Calculated properties

HSE06-D3//r2SCAN+rVV10 predicts that TaCl5 adsorbed on hydroxylated monoclinic HfO2(-111), with 2.3 terminal OH and 2.3 bridging OH per nm² (coverage 0.76 per nm², intact) (remark: not checked against measurements; a bond of the surface opens) has a binding energy to the surface (negative if bound) of -3.30 eV.
vdW-DF2 predicts that ZnEt2 adsorbed on Mo(110), with half a layer of O in threefold hollows (2×1) (associative (non-dissociative) adsorption at 0.89 nm⁻²) (remark: not checked against measurements; at best metastable, as a reacted form is lower in r2SCAN+rVV10) has a binding energy to the surface (negative if bound) of -0.56 eV.
optB88-vdW//rev-vdW-DF2 gives (CH3)2NNH2 adsorbed on Ir(111) precovered with 9.7 F per nm² (1.03 nm² cell) (remark: the same calculation in rev-vdW-DF2 missed its lab check on clean surfaces) a ΔE_ads (negative for stable adsorption) of -3.90 eV and a change in adsorbate binding energy from the clean surface (positive = weakened, negative = strengthened) of -2.07 eV.
ωB97M-V//r2SCAN+rVV10 predicts that HCN adsorbed on α-cristobalite SiO2(101) with 4.9 single silanols per nm² (coverage 0.61 per nm², intact) (remark: the same calculation in r2SCAN+rVV10 missed its lab check) has a binding energy to the surface (negative if bound) of -0.58 eV.
RPA+rSE@PBEsol//r2SCAN+rVV10 gives SiCl4 adsorbed on bare α-Al2O3(0001) (coverage 0.73 per nm², intact) (remark: not checked against measurements; at best metastable, as a reacted form is lower in r2SCAN+rVV10) a binding energy to the surface (negative if bound) of -0.66 eV.
RPA+rSE@PBEsol//r2SCAN+rVV10 gives AlMe3 adsorbed on 4H-SiC(0001), with one OH on each top Si atom (associative (non-dissociative) adsorption at 1.02 nm⁻²) (remark: not checked against measurements; an idealized termination; counts from the monomer, though the vapour can be largely dimers) a binding energy to the surface (negative if bound) of -0.73 eV.
r2SCAN+rVV10 gives TaF5 adsorbed on Si(100)-(2×1) with one OH and one H per dimer, all OH on the same side of the row (associative (non-dissociative) adsorption at 0.85 nm⁻²) (remark: not checked against measurements; counts from the monomer, though the vapour can be largely dimers) a binding energy to the surface (negative if bound) of -1.52 eV.
rev-vdW-DF2 gives AsH3/H(1 ML, fcc)/Ru(0001) (associative (non-dissociative) adsorption at 0.99 nm⁻²) (remark: not checked against measurements) a binding energy to the surface (negative if bound) of -0.18 eV.
RPA+rSE@PBEsol//r2SCAN+rVV10 predicts that BCl3 on hydroxylated monoclinic ZrO2(-111) with 4.5 bridging OH per nm² (associative (non-dissociative) adsorption at 0.75 nm⁻²) (remark: not checked against measurements; a bond of the surface opens) has a binding energy to the surface (negative if bound) of -2.47 eV.
rev-vdW-DF2 gives F(ads) on CoAl(110), Al/Co-terminated (remark: this method missed its lab check) a ΔE_ads (negative for stable adsorption) of -4.75 eV and an E_form using HF gas and H2 gas as references of -0.86 eV.
HSE06-D3//r2SCAN+rVV10 gives AlMe3 adsorbed on β-Si3N4(0001) with 6.0 Cl and 6.0 NH per nm² (associative (non-dissociative) adsorption at 0.67 nm⁻²) (remark: not checked against measurements; counts from the monomer, though the vapour can be largely dimers; at best metastable, as a reacted form is lower in r2SCAN+rVV10) a binding energy to the surface (negative if bound) of -0.46 eV.
RPBE-D3//r2SCAN+rVV10 gives Cl* on Ge(100)-(2×1) (1 SH + 1 H per dimer, all SH on the same side of the row) (coverage of 0.78 nm⁻²) (remark: not checked against measurements; a self-trapped state could be lower; the gap nearly closes, so it's sensitive to the cell and method) a binding energy to the surface (negative if bound) of -1.92 eV and an adsorption energy relative to ½ Cl2 of -0.63 eV.
r2SCAN+rVV10//rev-vdW-DF2 gives SiH3I adsorbed on Si-terminated PtSi(011) (axes b < a < c) (remark: the same calculation in rev-vdW-DF2 missed its lab check) a ΔE_ads (negative for stable adsorption) of -0.54 eV and a formation energy referenced to gas-phase SiH4, HI and H2 of -1.24 eV.
RPBE//rev-vdW-DF2 gives I adatom on Al-terminated Al3Ta(110) (remark: the same calculation in rev-vdW-DF2 missed its lab check) a ΔE_ads (negative for stable adsorption) of -2.50 eV and an E_form using HI gas and H2 gas as references of -1.46 eV.
rev-vdW-DF2 gives NO adsorbed on TiN(100) exposing both N and Ti atoms (remark: this method missed its lab check) a ΔE_ads (negative for stable adsorption) of -1.90 eV and a formation energy referenced to gas-phase NH3, H2O and H2 of 2.31 eV.
optB88-vdW//rev-vdW-DF2 predicts that cyclo[CH(SiI3)CHCHCHCH] on the Si termination of tetragonal MoSi2(112) (remark: the same calculation in rev-vdW-DF2 missed its lab check) has a ΔE_ads (negative for stable adsorption) of -2.23 eV and an energy of formation from HI(g), SiH4(g), CH4(g) and H2(g) of 1.48 eV.
HSE06-D3//r2SCAN+rVV10 gives SiCl4 on clean anatase TiO2(101) (associative (non-dissociative) adsorption at 0.86 nm⁻²) (remark: not checked against measurements; at best metastable, as a reacted form is lower in r2SCAN+rVV10) a binding energy to the surface (negative if bound) of -0.81 eV.